Calculated properties

Crystal; Symmetry; Case; Method; Remark; Result; experiment
Pd4Te3Se5; P3m1; -; DFT (r2SCAN); -; volume per atom 22 A^3/atom; -
monoclinic SiO2 (silicon dioxide); P21, no. 4; -; DFT (r2SCAN); -; "lowest optical-branch frequency at the BZ center (negative for an imaginary mode) 51.96 cm⁻¹; mean clamped-ion dielectric constant 2.153; static refractive index n(0) averaged over directions 1.467"; "SiO2 (quartz, P3121): refractive index 1.544 (at 589 nm, birefringent); SiO2 (α-quartz, P3121): electronic permittivity 2.4"
monoclinic La2HfZrO7; Cm, no. 8; -; DFT (LDA); doubtful: it includes the strain energy of another functional's geometry; E_f -3.7 eV per atom; -
L10 MnPd; P4/mmm; +1% uniaxial strain along [001]; hybrid DFT (HSE06); -; magnetic moment 0.0 μB/atom; -
tetragonal Cs2PbCl4Br2; I4/mmm, no. 139; -; DFT (LDA); -; lowest optical-branch frequency at the BZ center (negative for an imaginary mode) 39.72 cm⁻¹; -
tetragonal LiBS2 (lithium metathioborate); I-42d, no. 122; -; SevenNet-0+D3(BJ) (machine-learned potential); -; "modulus of rigidity (Hill average) 21.23 GPa; isotropic Young's modulus in the Voigt–Reuss–Hill (VRH) scheme 57.37 GPa; single-crystal elastic constant C11 120.8 GPa; single-crystal elastic constant C12 60.77 GPa; single-crystal elastic constant C13 52.93 GPa; single-crystal elastic constant C33 58.65 GPa"; -
monoclinic Cd2Hg2S3Te; Pc, no. 7; -; PBEsol+D3(BJ); -; "directionally averaged hole effective mass (harmonic mean) 0.136 m0; energy of mixing ΔE_mix (reference states: Hg4S3Te and Cd4S3Te, both in space group Pmn21) 3.944 meV atom⁻¹"; -
hexagonal NiTaP2; P63/mmc, no. 194; -; SevenNet-l3i5 (machine-learned potential); -; "modulus of rigidity (Hill average) 84.82 GPa; isotropic Young's modulus in the Voigt–Reuss–Hill (VRH) scheme 221.1 GPa; single-crystal elastic constant C11 252.2 GPa; single-crystal elastic constant C12 118.0 GPa; single-crystal elastic constant C13 162.4 GPa; single-crystal elastic constant C33 343.3 GPa"; -
BaCu2HfS4; I222; -; DFT (r2SCAN); -; maximum first-shell Hf–neighbour separation r_max 2.404 Å; -
trigonal Sc5FeS6; P-31m, no. 162; -; rev-vdW-DF2; "not the ground state; doubtful: it includes the strain energy of another functional's geometry"; E_f -1.8 eV per atom; -
rhombohedral Al3B2P3As2; R3m, no. 160; under biaxial strain of -1.5% in the (0001) plane; OFR2; -; "energy difference ΔE with respect to the unstrained lattice 5.374 meV atom⁻¹; average in-plane stress (σxx + σyy)/2 (tensile > 0) -3.159 GPa"; -
MgPbF6; R-3; -; GW (G₀W₀@HSE06); -; computed energy gap 7.5 eV; -